Calculated properties

Ir2PtPdSi4 (space group Pm) by r2SCAN -> enthalpy of formation -0.73 eV/atom
BP2N (space group Pmm2) by PBE+D3 (remark: doubtful: it includes the strain energy of another functional's geometry) -> enthalpy of formation 0.26 eV/atom
Ba2TiSnO6 (space group P4/mmm) by SevenNet-l3i5 (machine-learned potential) -> enthalpy of formation -2.63 eV/atom
Cr2Mn2Sb2O9 (space group P-3c1) by PBE+U -> enthalpy of formation -1.97 eV/atom
RuSnS4 (space group Cmmm) by LAK (remark: doubtful: it includes the strain energy of another functional's geometry) -> enthalpy of formation -0.26 eV/atom
Pt3Cd3SnSb (space group Pmm2) by revPBE (remark: doubtful: it includes the strain energy of another functional's geometry) -> enthalpy of formation -0.18 eV/atom
Pt2Mo-type VNi2 by SCAN (remark: doubtful: it includes the strain energy of another functional's geometry) -> enthalpy of formation -0.25 eV/atom
Sn2OF2 (space group C2/m) by r2SCAN (remark: doubtful: it includes the strain energy of another functional's geometry) -> enthalpy of formation -2.01 eV/atom
Sc2S2Se (space group P-3m1) by LDA (remark: doubtful: it includes the strain energy of another functional's geometry) -> enthalpy of formation -1.51 eV/atom
TaTi3Si4 (space group Pmmm) by SCAN (remark: doubtful: it includes the strain energy of another functional's geometry) -> enthalpy of formation -0.45 eV/atom
HfWTi2O8 (space group C222) by TPSS (remark: doubtful: it includes the strain energy of another functional's geometry) -> enthalpy of formation -2.79 eV/atom
ZrCl (space group R-3m) by LDA (remark: doubtful: it includes the strain energy of another functional's geometry) -> enthalpy of formation -1.51 eV/atom; vs observed: formation enthalpy -63 kcal/mol (single crystal, 298.15 K)